Calculated properties

With r²SCAN+rVV10//rev-vdW-DF2, we obtain for the decomposition of HCOOH* to COOH* + H* over Ru(10-15) in the presence of coadsorbed cyclopentadienyl (Cp) at 1.8 nm⁻² (1.69 nm² cell) (remark: the same calculation in rev-vdW-DF2 missed its lab check on clean surfaces' barriers; no saddle, as the path falls straight to the products) an activation energy along the proposed path, from the adsorbed reactant of 0.01 eV and a peak energy of the proposed pathway relative to the adsorbed products at infinite separation of 0.88 eV.
With optB88-vdW//rev-vdW-DF2, we obtain for the reaction SiH3CH3* → SiH2CH3* + H* on Si-terminated tetragonal MoSi2(112) precovered with 6.5 CH3 per nm² (1.24 nm² cell) (remark: the same calculation in rev-vdW-DF2 missed its lab check on clean surfaces' barriers; the surface itself rearranges; the layer rearranges into a lower form than its reference; the layer has a lower arrangement that the search missed; the barrier may be far too high, as the path may not begin at the reactant's lowest pose; counts from the reactant's rearranged layer; the top may be too high, as its layer is in a higher form than the reactant's; may include a further rebuilding of the surface; the barrier may be far too high, as the top wasn't joined to the reactant; no saddle, as the path falls straight to the products) an activation energy along the proposed path, from the adsorbed reactant of 0.75 eV.